an adatom of Al on free-standing monolayer SnO
functional: HSE
remark: the same atoms are lower as another defect; such values missed their lab check
(+/0) donor level above the valence band: 1.23 eV
donor ionization energy (+/0): 2.76 eV
(+1/0) charge transition level relative to the vacuum level: -4.87 eV
acceptor ionization energy (0/-): 2.81 eV
(0/-) acceptor level below the conduction band: 1.18 eV
(0/-1) charge transition level relative to the vacuum level: -3.28 eV

an extra Rh atom in amorphous SiO2 of low density, mean over cells' lowest sites
functional: PBEsol on r2SCAN geometries
remark: not checked against measurements; the glass is a bond-switching model
(2+/+) double donor level above the valence band: 0.66 eV
(+/0) donor level above the valence band: 2.39 eV
acceptor ionization energy (0/-): 3.90 eV

additional ruthenium atom in the amorphous WO3 matrix, energetically preferred site of each cell, arithmetic mean over cells
functional: HSE06 on r2SCAN geometries
remark: not checked against measurements; a learned potential made the glass; charge or spin leaves the guest in some cells; an electronic state is unsure; this method may prefer other sites
(2+/+) double donor level above the valence band: 3.28 eV

4H-SiC (P63mc, hexagonal), defect pair of a N substitutional on C and an As substitutional on Si, lowest-energy structure taken separately for each charge
functional: r²SCAN
remark: the pair may not be bound; not checked against measurements
(2+/+) double donor level above the valence band: 1.26 eV
pressure coefficient of the (+2/+1) charge transition level with respect to the valence band edge: 20 meV/GPa
pressure derivative of the (+2/+1) level depth below the conduction-band minimum: -17 meV/GPa

monoclinic HfO2 (P21/c, monoclinic), defect pair of an interstitial Li atom and a Ti substitutional on Hf, lowest-energy structure taken separately for each charge
functional: r²SCAN
remark: not checked against measurements
(+/0) donor level above the valence band: 2.92 eV
pressure coefficient of the (+1/0) charge transition level with respect to the valence band edge: 14 meV/GPa
pressure derivative of the (+1/0) level depth below the conduction-band minimum: -8 meV/GPa

zinc-blende ZnS, Ag substitutional on Zn, net spin moment: 2 μB for charge +1, 1 μB for charge 0
functional: DD-r2SCAN
(+/0) donor level above the valence band: 0.21 eV
donor ionization energy (+/0): 3.72 eV

Ga7AlAs8 (F-43m, cubic), Rh substitutional on Ga, ordered compound, not a random alloy, Wyckoff site 4a, 4 × As at d_avg = 2.46 Å
functional: HSE
remark: spin-orbit coupling matters here, and is left out; less sure for a partly filled d or f shell
(+/0) donor level above the valence band: 0.54 eV
donor ionization energy (+/0): 0.95 eV
acceptor ionization energy (0/-): 0.81 eV
(0/-) acceptor level below the conduction band: 0.67 eV

α-quartz GeO2, interstitial H atom, net spin moment: 0 μB for charge +1, 1 μB for charge 0
functional: HSE
remark: one charge is never the lowest (negative U)
(+/0) donor level above the valence band: 5.19 eV
donor ionization energy (+/0): 0.39 eV

an extra Co atom in borophosphosilicate glass with three B and two P to 14 Si, mean over cells' lowest sites
functional: PBEsol on r2SCAN geometries
remark: not checked against measurements; the glass is a bond-switching model
(2+/+) double donor level above the valence band: 1.40 eV
(+/0) donor level above the valence band: 3.04 eV
acceptor ionization energy (0/-): 3.25 eV

rutile SnO2 (P42/mnm), Os on Sn's site, net spin 0 μB at charge +2 and 1 μB at charge +1, in a metastable form at charge +1
functional: DD-r2SCAN
remark: a lower electronic state was found
(2+/+) double donor level above the valence band: 1.44 eV
(2+/+) double donor level below the conduction band: 2.55 eV

corundum (Al2O3), defect pair of an interstitial H atom and a Si substitutional on Al, overall spin moment 1 μB when the defect charge is -1, 0 μB when it is -2, metastable arrangement when it is -2
functional: HSE
(-/2-) double acceptor level above the valence band: 7.14 eV
(-/2-) double acceptor level below the conduction band: 0.98 eV

hexagonal La2O3 (P-3m1), vanadium (V, which isn't a vacancy) on La's site, net spin 1 μB at charge +3 and 0 μB at charge +2
functional: HISS
remark: the host itself traps this carrier about as well; this method missed its lab check
(3+/2+) triple donor level above the valence band: 1.05 eV
(3+/2+) triple donor level below the conduction band: 4.84 eV

ZnTe (F-43m), interstitial Mn
functional: DD-RSH-CAM
remark: a lower state may be missing; the guest may have taken a host atom's site; spin-orbit coupling matters here, and is left out; less sure for a partly filled d or f shell; a charge may not be stable; this method missed its lab check
(2+/+) double donor level above the valence band: 1.54 eV
(2+/+) double donor level below the conduction band: 1.27 eV
(+/0) donor level above the valence band: 1.68 eV
donor ionization energy (+/0): 1.12 eV

c-Si, defect pair of an interstitial Na atom and a Zn substitutional, net spin moment: 1 μB for charge 0, 0 μB for charge -1
functional: DD-r2SCAN
acceptor ionization energy (0/-): 0.28 eV
(0/-) acceptor level below the conduction band: 0.86 eV

HfZrO4 (Pc, monoclinic), defect pair of a W substitutional on Hf and an Al substitutional on Hf, atomically ordered alloy, global-minimum geometry for each charge state q
functional: DD-r2SCAN
remark: not checked against measurements
acceptor ionization energy (0/-): 4.14 eV
pressure coefficient of the (0/-1) charge transition level with respect to the valence band edge: 13 meV/GPa
pressure derivative of the (0/-1) level depth below the conduction-band minimum: 0 meV/GPa

rutile TiO2 (P42/mnm, tetragonal), Cr substitutional on Ti, net spin moment: 0 μB for charge +2, 1 μB for charge +1
functional: HISS
remark: depends on the cell's size; the host itself traps this carrier about as well; this method missed its lab check
(2+/+) double donor level above the valence band: 0.40 eV
(2+/+) double donor level below the conduction band: 3.76 eV

BiSbTe3 (P2/m, monoclinic), Re substitutional on Bi, alloy with ordered site occupancies
functional: r2SCAN+rVV10 with HSE06 band edges
remark: an unsure finite-size correction; spin-orbit coupling matters here, and is left out; less sure for a partly filled d or f shell; a charge may not be stable; this method missed its lab check
(+/0) donor level above the valence band: 0.44 eV
donor ionization energy (+/0): 0.17 eV
acceptor ionization energy (0/-): 0.58 eV
(0/-) acceptor level below the conduction band: 0.03 eV

YAl3N4 (Cm, monoclinic), Si substitutional on N, ordered compound, not a random alloy, Wyckoff site 2a, 4 × Al at d_avg = 2.02 Å
functional: DD-RSH-CAM
remark: a lower state may be missing; this method missed its lab check
(4+/3+) transition level above the valence band: 2.14 eV
(4+/3+) transition level below the conduction band: 2.12 eV

zircon-type ZrSiO4, K substitutional on Si
functional: r2SCAN with HSE06 band edges
remark: the host's gap may be too narrow; the carriers probably lie mostly on the host's atoms
(2+/+) double donor level above the valence band: 1.63 eV
(2+/+) double donor level below the conduction band: 4.82 eV
(+/0) donor level above the valence band: 2.21 eV
donor ionization energy (+/0): 4.23 eV
acceptor ionization energy (0/-): 2.48 eV
(0/-) acceptor level below the conduction band: 3.97 eV

β-Si3N4, defect pair of an interstitial H atom and an interstitial H atom, overall spin moment 1 μB when the defect charge is -1, 0 μB when it is -2, metastable arrangement when it is -1
functional: DD-r2SCAN
remark: one charge is never the lowest (negative U); the pair isn't bound at some charges
(-/2-) double acceptor level above the valence band: 3.05 eV
(-/2-) double acceptor level below the conduction band: 3.90 eV

zinc-blende GaP (F-43m), Cd on Ga's site next to interstitial H, in its lowest form at each charge
functional: DD-r2SCAN
remark: the pair may not be bound; not checked against measurements
(0/2-) transition level above the valence band: 1.96 eV
pressure coefficient of the (0/-2) charge transition level with respect to the valence band edge: -16 meV/GPa
pressure derivative of the (0/-2) level depth below the conduction-band minimum: -2 meV/GPa

α-quartz SiO2, defect pair of a N substitutional on O and a Ga substitutional on Si, lowest-energy structure taken separately for each charge
functional: r²SCAN
remark: its two charges lie on unlike sites or axes; not checked against measurements
(+/0) donor level above the valence band: 0.84 eV

monoclinic Ga2O3, defect pair of an interstitial H atom and a N substitutional on O, O site type: 3 × Ga at mean 1.91 Å, spin polarization 1 μB at q = +3 and 0 μB at q = +2, metastable minimum used for q = +2
functional: HISS
remark: the pair isn't bound at some charges; this method missed its lab check
(3+/2+) triple donor level above the valence band: 2.61 eV
(3+/2+) triple donor level below the conduction band: 2.78 eV

tausonite (SrTiO3), Sc substitutional on Sr
functional: HSE06 + a hydrogenic model with r2SCAN's band mass
remark: less sure for a partly filled d or f shell; the host's gap is unsure; this method missed its lab check
(+/0) donor level above the valence band: 3.33 eV
donor ionization energy (+/0): 0.00 eV

Si2CN4 (Aea2), Nb on C's site
functional: r2SCAN with HSE06 band edges
remark: less sure for a partly filled d or f shell; the carriers may be the host's own; a charge may not be stable; the host's gap may be too narrow; this method missed its lab check
(-/2-) double acceptor level above the valence band: 4.44 eV
(-/2-) double acceptor level below the conduction band: 1.33 eV

OH on Se's site in free-standing monolayer SnSe (puckered)
functional: r2SCAN+rVV10
remark: an unsure charge correction; such values missed their lab check
(-/2-) double acceptor level above the valence band: 1.90 eV
(-/2-) double acceptor level below the conduction band: -0.51 eV
(-1/-2) charge transition level relative to the vacuum level: -2.76 eV

stibnite Sb2S3 (Pnma, orthorhombic), As substitutional on S, Wyckoff position 4c, coordinated by 3 Sb at an average distance of 2.72 Å
functional: DD-RSH-CAM
remark: an unsure finite-size correction; this method missed its lab check
(5+/-) transition level above the valence band: 0.67 eV
(5+/-) transition level below the conduction band: 1.14 eV

tetragonal BaTiO3, interstitial P atom
functional: HSE06 + a hydrogenic model with r2SCAN's band mass
remark: the perfect host is probably unstable at 0 K; a lower state may be missing; not converged with the cell's size; the host's gap is unsure; this method missed its lab check
(3+/2+) triple donor level above the valence band: 3.35 eV
(3+/2+) triple donor level below the conduction band: 0.00 eV

Cu adatom on a freestanding 2H-MoTe2 monolayer
functional: HSE
remark: the same atoms are lower as another defect; a charge is only barely stable; such values missed their lab check
acceptor ionization energy (0/-): 1.43 eV
(0/-) acceptor level below the conduction band: 0.14 eV
(0/-1) charge transition level relative to the vacuum level: -3.79 eV

zincite (ZnO), Ag substitutional on Zn, lowest-energy structure taken separately for each charge
functional: HSEsol
remark: not checked against measurements
acceptor ionization energy (0/-): 1.14 eV
pressure coefficient of the (0/-1) charge transition level with respect to the valence band edge: 1 meV/GPa
pressure derivative of the (0/-1) level depth below the conduction-band minimum: 13 meV/GPa
observed: ZnO (P63mc): defect level above the valence band = 0.2 eV (for Ag, acceptor, photoluminescence)

diamond (C), native C interstitial, overall spin moment 1 μB when the defect charge is -1, 0 μB when it is -2, metastable arrangement when it is -2
functional: HISS
remark: one charge would lose its carrier to a band; this method missed its lab check
(-/2-) double acceptor level above the valence band: 6.06 eV
(-/2-) double acceptor level below the conduction band: -0.04 eV

CaF2 (Fm-3m), Na on Ca's site next to interstitial H, in its lowest form at each charge
functional: HSE
remark: not checked against measurements
(+/0) donor level above the valence band: 0.78 eV
pressure coefficient of the (+1/0) charge transition level with respect to the valence band edge: -17 meV/GPa
pressure derivative of the (+1/0) level depth below the conduction-band minimum: 93 meV/GPa